When thermal ALD of MoSi2 on the Si-terminated (112) face of MoSi2 in its tetragonal structure (MoOCl4 pulse then SiH3Cl pulse) (doses: 10 Pa for 2 s then 100 Pa for 10 s, with 5 s purges) is calculated with a mean-field microkinetic model on RPBE//rev-vdW-DF2 (worse than guessing on published processes) (remark: this model missed its lab check; some by-products' volatility is assumed; saturation is unsure, as dense layers rebuild the surface; etching; that may be false, as this functional puts deposition too far uphill; the amount may depend on the film's assumed reach; etching may be this functional's error), the net growth per cycle of molybdenum at a deposition temperature of 300 °C is -5.0 atoms/nm², the net growth per cycle of silicon at a deposition temperature of 300 °C is -10 atoms/nm², the net growth per cycle of molybdenum at a deposition temperature of 400 °C is -5.0 atoms/nm² and the net growth per cycle of silicon at a deposition temperature of 400 °C is -10 atoms/nm². We ran a mean-field microkinetic model on rev-vdW-DF2 (worse than guessing on published processes) on thermal atomic layer deposition of Mo on the (321) face of molybdenum from dicarbonyl(η5-cyclopentadienyl)nitrosylmolybdenum and then HCOOH (doses: 10 Pa for 2 s then 100 Pa for 10 s, with 5 s purges) (remark: this model missed its lab check; every site acts as a step edge in the model; the model has no sink for the precursor's carbon, so any that stays limits growth; saturation is unsure, as dense layers rebuild the surface; no growth of Mo, with solid C favoured; that may be false, as this functional puts deposition too far uphill) and found that its net growth per cycle of molybdenum at a deposition temperature of 100 °C is 0.00 atoms/nm², its net growth per cycle of molybdenum at a deposition temperature of 200 °C is 0.00 atoms/nm² and its net growth per cycle of molybdenum at a deposition temperature of 300 °C is 0.00 atoms/nm². When thermal ALD, film: Mo3Si, starting surface: Mo3Si(110), Si-terminated, pulse sequence: MoOCl4, SiCl4, H2 (doses: 10 Pa for 2 s then 100 Pa for 10 s then 100 Pa for 10 s, with 5 s purges) is calculated with a mean-field microkinetic model on optB88-vdW//rev-vdW-DF2 (worse than guessing on published processes) (remark: this model missed its lab check; saturation is unsure, as dense layers rebuild the surface; no growth of Mo3Si, with solid MoO2 favoured; that may be false, as this functional puts deposition too far uphill), the net growth per cycle of molybdenum at a deposition temperature of 200 °C is 0.00 atoms/nm² and the net growth per cycle of silicon at a deposition temperature of 200 °C is 0.00 atoms/nm².